First-principles data

crystal & symmetry & functional & heat of formation [eV per atom] \\
\hline
Ag$_2$Br$_8$CsMo & No. 2 & r²SCAN+U+rVV10 & -0.77 \\
AlFrTe$_2$ & No. 15 & r²SCAN+rVV10 & -0.97 \\
CaCl$_8$In$_3$Na$_3$ & No. 166 & r²SCAN+rVV10 & -1.77 \\
Zr4CO & P2/m & r²SCAN & -1.31 \\
YMn3(BO3)4 & R3 & r²SCAN+U & -2.60 \\
Li2TaNbO4 & P-6m2 & r²SCAN & -2.60 \\
Rb2Na3InI6 & C2/m & r²SCAN+rVV10 & -1.36 \\
PuRb$_2$Te$_6$U$_2$ & No. 12 & r²SCAN+rVV10 & -1.25 \\
CrFe$_2$O$_{12}$P$_3$ & No. 167 & r²SCAN+U & -2.25 \\
CaMgRh & No. 189 & r²SCAN & -0.39 \\
C$_2$LaMn & No. 38 & r²SCAN & -0.29 \\
Rb3Ho(AsO4)2 & P-3m1 & r²SCAN & -2.22 \\
Ta3VIr4 & P2/m & r²SCAN & -0.62 \\
HfNiRuGa & F-43m & r²SCAN & -0.55 \\
lanthanum rhodate & No. 62 & r²SCAN & -2.39 \\
AlPd$_{12}$Y$_3$ & No. 123 & r²SCAN & -0.81 \\
Ge$_4$La$_3$Ni$_7$ & No. 12 & r²SCAN & -0.51 \\
Sc3Pt2 & P-3m1 & r²SCAN & -1.16 \\
AlDy$_2$Ni$_2$ & No. 71 & r²SCAN & -0.56 \\
C$_{11}$H$_{10}$AuCl$_4$N & No. 2 & r²SCAN+rVV10 & -0.17 \\
Co$_5$Ga$_6$Mn & No. 71 & r²SCAN & -0.17 \\
Ge$_4$K$_2$O$_7$ & No. 164 & r²SCAN & -1.79 \\
AtBr$_3$Mn$_2$ & No. 164 & r²SCAN+U+rVV10 & -1.08 \\
In$_2$OY$_6$ & No. 225 & r²SCAN & -0.99 \\
AlNb$_4$Ta$_5$ & No. 12 & r²SCAN & -0.06 \\
Au$_3$Mg$_4$Ni & No. 123 & r²SCAN & -0.47 \\
LaNpO$_8$Y$_2$ & No. 10 & r²SCAN & -3.42 \\
B$_2$NiRh$_3$ & No. 12 & r²SCAN & -0.30 \\
C$_{19}$H$_{14}$O$_2$S$_3$ & No. 2 & r²SCAN+rVV10 & -0.05 \\
AgGa$_3$Mg$_6$ & No. 11 & r²SCAN & -0.12 \\
Al$_4$La$_2$Pt$_3$Zn & No. 115 & r²SCAN & -1.03 \\
Ba$_3$Bi$_4$Zn$_2$ & No. 12 & r²SCAN+rVV10 & -0.78 \\